Computed values

When V_Cu⁰ (site 4 of 6) in gamma-Al₄Cu₉ (in the aluminum-rich limit, using a cell of 52 atoms) is calculated with PET-OMat-S (machine-learned potential), the E_f is 0.36 eV.
We ran PBEsol on V_N⁰ (site 2 of 5) in Al₃B₂N₅ (R3m) (40-atom supercell, referenced to the pure elements) and found that its E_f is 4.22 eV.
When a neutral Au vacancy (next to 2 Ag, 3 Au and 7 Zn) in Au5Ag2Zn5 (C2/m) (36-atom cell, from the pure elements) is calculated with optB88-vdW (remark: doubtful: it includes the strain energy of another functional's geometry), the E_f is 0.58 eV.
When V_Y⁰ (next to 3 As, 2 Bi and 1 Se) in As₂BiSeY₄ (P2/m) (32-atom supercell, referenced to the pure elements) is calculated with PET-OMat-S (machine-learned potential), the E_f is 3.13 eV.
We ran HSE06 on Rbᵢ⁰ in RbTe (Pbam) (in the tellurium-rich limit, using a cell of 32 atoms) (remark: doubtful: it includes the strain energy of another functional's geometry) and found that its E_f is 3.70 eV.
When V_Br⁰ (site 3 of 4) in molybdenum tribromide (Pmmn) (in the bromine-rich limit, using a cell of 32 atoms) is calculated with PET-OMat-S (machine-learned potential) (remark: doubtful: it includes the strain energy of another functional's geometry), the E_f is 2.72 eV.
When As_Sn⁰ in As₃Sn₃Y₁₀ (P6̄2m) (32-atom supercell, referenced to the pure elements) is calculated with HSE06 (remark: doubtful: it includes the strain energy of another functional's geometry), the E_f is -0.93 eV.
When Ta_Mo⁰ (next to 6 Se) in ordered TaMoSe₂.₅Te₁.₅ (P3m1) (36-atom supercell, referenced to the pure elements) is calculated with rVV10, the E_f is -0.63 eV.
When Ni_Br⁰ in BrC₂CsN₂Ni (I4/mmm) (28-atom supercell, referenced to the pure elements) is calculated with r2SCAN+rVV10, the E_f is 5.48 eV.
We ran HSE06 on a neutral Mg interstitial in SrMg4AgZn2 (R-3m) (32-atom cell, from the pure elements) (remark: doubtful: it includes the strain energy of another functional's geometry) and found that its E_f is 0.77 eV.
We ran PBEsol on In_Ga⁰ (site 1 of 2) in Al₂Ga₃InN₆ (P2) (24-atom supercell, referenced to the pure elements) (remark: doubtful: it relaxed to a cell whose proportions differ from the given one's by over 8%) and found that its E_f is 1.61 eV.
When V_Al⁰ (site 4 of 6) in ordered In₀.₂₅Al₀.₇₅As₀.₃₇₅Sb₀.₆₂₅ (R3m) (48-atom supercell, referenced to the pure elements) is calculated with r2SCAN (remark: doubtful: it includes the strain energy of another functional's geometry), the E_f is 3.96 eV.
When V_Si⁰ (site 8 of 11) in CGe₄Si₁₁ (Pm) (32-atom supercell, referenced to the pure elements) is calculated with MACE-MPA-0 (machine-learned potential), the E_f is 2.02 eV.
When a neutral Sc vacancy (11-fold site) in Sc4Ir2Pt (R-3m) (28-atom cell, from the pure elements) is calculated with PBEsol, the E_f is 3.12 eV.
We ran r2SCAN on Te_Zn⁰ (site 2 of 5) in ordered ZnS₀.₆Te₀.₄ (Cm) (30-atom supercell, referenced to the pure elements) and found that its E_f is 3.41 eV.
We ran PBEsol on V_O⁰ in CaLa₂OSn (P4/mmm) (30-atom supercell, referenced to the pure elements) and found that its E_f is 6.63 eV.
When a neutral Ru vacancy in Ta2CrRu (Fm-3m) (32-atom cell, from the pure elements) is calculated with MS-PBEl (remark: doubtful: it includes the strain energy of another functional's geometry), the E_f is 3.26 eV.
When Ca_As⁰ in AsCa₃P₂ (P6̄2m) (36-atom supercell, referenced to the pure elements) is calculated with r2SCAN+rVV10 (remark: doubtful), the E_f is 4.52 eV.
We ran HSE06 on V_Y⁰ in GaIr₃Y₂ (R3̄m) (24-atom supercell, referenced to the pure elements) (remark: doubtful: it includes the strain energy of another functional's geometry) and found that its E_f is 3.17 eV.
We ran SCAN on V_Th⁰ in C15 Os₂Th (in the osmium-rich limit, using a cell of 24 atoms) (remark: doubtful: it includes the strain energy of another functional's geometry) and found that its E_f is 2.59 eV.
We ran PBEsol on V_Mg⁰ in ordered Mg₀.₂₅Cd₀.₂₅Zn₀.₅O (I4̄) (32-atom supercell, referenced to the pure elements) and found that its E_f is 7.95 eV.
When V_Al⁰ (next to 4 Co and 4 Ni) in Al₃Co₂Ni (P4/mmm) (24-atom supercell, referenced to the pure elements) is calculated with vdW-DF-cx (remark: doubtful: it includes the strain energy of another functional's geometry), the E_f is 2.84 eV.
We ran HSE06 on La_Cu⁰ (9-fold site) in CuLaMg (P6̄2m) (27-atom supercell, referenced to the pure elements) (remark: doubtful: it includes the strain energy of another functional's geometry) and found that its E_f is 1.35 eV.
When a neutral Zn vacancy (site 2 of 3) in MgPd6Zn5 (Cmmm) (36-atom cell, from the pure elements) is calculated with SevenNet-l3i5 (machine-learned potential), the E_f is 1.51 eV.
We ran r2SCAN on V_Ba⁰ in Ba₂NaO₉Ta₃ (P3̄m1) (30-atom supercell, referenced to the pure elements) (remark: doubtful) and found that its E_f is 2.65 eV.
We ran PBEsol on Oᵢ⁰ in OScTi (P4/nmm) (24-atom supercell, referenced to the pure elements) and found that its E_f is -5.59 eV.
When Zr_Al⁰ in Al₃Cu₂PdZr₃ (P31m) (27-atom supercell, referenced to the pure elements) is calculated with HSE06 (remark: doubtful: it includes the strain energy of another functional's geometry), the E_f is 2.32 eV.
We ran r2SCAN on Bᵢ⁰ in CoMo₂Ni (I4/mmm) (32-atom supercell, referenced to the pure elements) and found that its E_f is 0.28 eV.
We ran PBEsol on a neutral Ta-on-Ni antisite in Ti2TaNi2Al5 (P4/mbm) (40-atom cell, from the pure elements) and found that its E_f is 2.72 eV.
When a neutral Hf vacancy (site 1 of 3) in Hf3Zr3CN5 (P3m1) (36-atom cell, from the pure elements) is calculated with MS-B86bl (remark: doubtful: it includes the strain energy of another functional's geometry), the E_f is 3.06 eV.
When Sb_Te⁰ (site 2 of 3) in La₂SbTe₃ (P4/nmm) (24-atom supercell, referenced to the pure elements) is calculated with PBEsol (remark: doubtful), the E_f is 1.53 eV.
We ran HSE06 on V_Pd⁰ (site 1 of 3) in AuCa₂Pd₃Si₄ (P4̄m2) (40-atom supercell, referenced to the pure elements) (remark: doubtful: it includes the strain energy of another functional's geometry) and found that its E_f is 2.47 eV.